Crystal, Symmetry, Method, Modulus of rigidity (Hill average) [GPa], E_VRH [GPa], C11 [GPa], C12 [GPa], C13 [GPa], C33 [GPa]
CsAlSi, No. 187, WC, 21.22, 52.24, 91.82, 31.09, 4.64, 49.90